Calculated properties

formula, space group, functional, result
orthorhombic Hf₄CS, Pnma, r2SCAN, net magnetization 0.00 μ_B/atom
cubic BiNiY, F4̄3m, "a learned potential, which relaxed it where DFT didn't", MLIP-relaxed volume 21.94 Å³/atom; formation energy of the structure optimised solely with a machine-learnt potential -0.771 eV atom⁻¹; energy relative to competing phases after MLIP-only relaxation -57 meV/atom
Zn3(BO3)(PO4), Cm, PBEsol, net magnetization 0.00 μ_B/atom
CrZrO5, P4/n, r²SCAN+rVV10, net magnetization 0.00 μ_B/atom